## YScPt₆ (#123)
r2SCAN results
V_zz(Y): 0.39 ×10²¹ V/m²
EFG asymmetry parameter η at the Y site: 0.00
V_zz(Sc): -0.29 ×10²¹ V/m²
EFG asymmetry parameter η at the Sc site: 0.00
Sc quadrupolar coupling constant C_Q (absolute value): 1.55 MHz
max. NQR freq. (Sc): 0.332 MHz

## Y₁₂Co₅Te (#71)
r2SCAN results
magnetization: 0.050 T
spin polarization P at the Fermi energy: 24 %

## FrSb(PO4)2 (P-3)
r2SCAN results
ΔH_f: -2.2 eV atom⁻¹

## C₅H₄N₄S (#72)
r2SCAN results
non-SOC r2SCAN band gap: 2.41 eV

## Sc₃Pt₄Al₇ (#12)
r2SCAN results
ΔH_f: -1.0 eV atom⁻¹

## IrZn (#12)
r2SCAN results
remark: metallic, and in good metals electrons carry most of the heat
ratio of bulk modulus to shear modulus: 2.53
speed of longitudinal sound waves: 4.62 km s⁻¹
transverse acoustic velocity: 2.35 km s⁻¹
Debye-averaged speed of sound: 2.63 km s⁻¹
Debye temperature θ_D: 326 K
minimum lattice contribution to the thermal conductivity: 0.90 W/(m K)

## HfRh6Ga5 (Cmmm)
r2SCAN results
⟨ε_2^inter⟩ (800–2500 nm): 24

## CeMgPt (#189)
r2SCAN results
mean Bader basin volume V_Bader of Ce: 22.3 Å^3
mean Bader basin volume V_Bader of Mg: 7.8 Å^3
mean Bader basin volume V_Bader of Pt: 38.1 Å^3

## Li2MnPuSe4 (P2/m)
r2SCAN results
band center ε_4p − E_F of occupied Se states: -2.60 eV

## EuSbO₄ (#14)
r2SCAN results
μ_Eu: 5.95 μ_B

## Ag₂Au₄Ga₃ (#64)
r2SCAN results
electronic density of states N(E_F) with SO coupling: 0.32 per eV per atom

## AgPtAuO4 (Imma)
r2SCAN results
minimum Pt–O interatomic distance: 2.01 Å
minimum Au–O interatomic distance: 2.07 Å
minimum Ag–O interatomic distance: 2.23 Å

## Na₂MnTi₂Se₆ (#12)
r2SCAN results
mean Bader basin volume V_Bader of Na: 9.6 Å^3
mean Bader basin volume V_Bader of Mn: 12.0 Å^3
mean Bader basin volume V_Bader of Ti: 9.8 Å^3
mean Bader basin volume V_Bader of Se: 33.6 Å^3

## K₂PbUCl₈ (#10)
HSE06 results
size of the largest magnetic moment inside any uranium atomic sphere: 1.86 μ_B

## AgGe3Te4 (Imm2)
r²SCAN+rVV10 results
electronic density of states N(E_F) with SO coupling: 0.39 per eV per atom

## Sr₃Fe₂O₅ (#71)
r²SCAN+U results
b-axis hole effective mass: 0.70 m0
m_h* along c: 7.5 m0

## BaCaAs (#139)
r²SCAN+rVV10 results
L* (CIELAB colour): 62
a* (CIELAB colour): -2
CIELAB b*: -7
C*: 7

## BaSrCa₂Ni (#123)
r2SCAN results
Ba 5d projected DOS at the Fermi level (states/eV per Ba atom): 0.88
Sr 4d projected DOS at the Fermi level (states/eV per Sr atom): 0.90
Ca 3d projected DOS at the Fermi level (states/eV per Ca atom): 0.36
Ni 3d projected DOS at the Fermi level (states/eV per Ni atom): 0.20

## cubic antiperovskite Sr₃BiN
r²SCAN shifted to the HSE06 gap + spin-orbit coupling results
static refractive index n(0): 3.02
optical dielectric constant: 9.14
RI at 589 nm: 3.27
photon energy hν at the 1 per micron onset of direct absorption: 0.75 eV
calculated offset of the absorption onset above the band gap: 0.04 eV
photon energy hν at the 10 per micron onset of direct absorption: 1.84 eV

## La₂NiPdSi₄ (#38)
r2SCAN results
L* (CIELAB colour): 75
a* (CIELAB colour): 2
CIELAB b*: 3
C*: 4

## Li₂Ca₂Si₅O₁₃ (#2)
r2SCAN results
electron band mass: 0.54 m0

## potassium hexaiodoplatinate(IV) (#128)
r²SCAN+rVV10 results
potassium 3p occupation number per atom: 6.0
VBM-referenced center of mass of the occupied K 3p partial DOS: -13.10 eV
platinum 5d occupation number per atom: 8.7
VBM-referenced center of mass of the occupied Pt 5d partial DOS: -3.45 eV
iodine 5p occupation number per atom: 5.3
VBM-referenced center of mass of the occupied I 5p partial DOS: -1.63 eV

## La₂Y₃N₄ (#12)
r2SCAN results
remark: metallic, and in good metals electrons carry most of the heat
ratio of bulk modulus to shear modulus: 1.43
speed of longitudinal sound waves: 5.56 km s⁻¹
transverse acoustic velocity: 3.35 km s⁻¹
Debye-averaged speed of sound: 3.70 km s⁻¹
Debye temperature θ_D: 421 K
minimum lattice contribution to the thermal conductivity: 0.99 W/(m K)

## Mg₈ZnN₆ (#193)
HSE06 results
calculated minimum direct band gap: 2.18 eV
calculated band gap with SOC: 2.17 eV